Simulation summary

Within HSE06, a (110) surface slab of RuNi2Cu2Al5 intermetallic (roughly 8 angstroms thick, using the ordered phase's crystallographic axes) is found to have an electronic DOS in a window of about ±0.2 eV centered on the Fermi energy of 0.283 states/eV per atom.
Within r²SCAN, the (110) surface of TiNb2Ru3 (space group P4/mmm) (10.7 Å film) is found to have an electronic DOS in a window of about ±0.2 eV centered on the Fermi energy of 0.803 states/eV per atom.
gray tin (tin) was studied in LDA, where its electronic DOS in a window of about ±0.2 eV centered on the Fermi energy equals 0.078 states/eV per atom.
ThPt2 intermetallic (space group I4/mmm, no. 139) was studied in HSE06, where its electronic DOS in a window of about ±0.2 eV centered on the Fermi energy equals 0.254 states/eV per atom.
The (110) surface of Ti3WNi2 (space group P4/mmm) (4.4 Å film) was studied in PBEsol (remark: doubtful), where its electronic DOS in a window of about ±0.2 eV centered on the Fermi energy equals 1.279 states/eV per atom.
A (100) surface slab of YIr2P2 (yttrium iridium phosphide) (roughly 8 angstroms thick, using the ordered phase's crystallographic axes) was studied in HSE06, where its electronic DOS in a window of about ±0.2 eV centered on the Fermi energy equals 0.246 states/eV per atom.
Within HSE06, the (10-11) surface plane of HfV6Sn6 intermetallic (space group P6/mmm, no. 191) (thickness t = 4.1 Å) is found to have an electronic DOS in a window of about ±0.2 eV centered on the Fermi energy of 0.572 states/eV per atom.
The (100) surface plane of VCr7 intermetallic (space group I4/mmm, no. 139) (thickness t = 10.0 Å) was studied in r2SCAN+rVV10, where its electronic DOS in a window of about ±0.2 eV centered on the Fermi energy equals 0.792 states/eV per atom.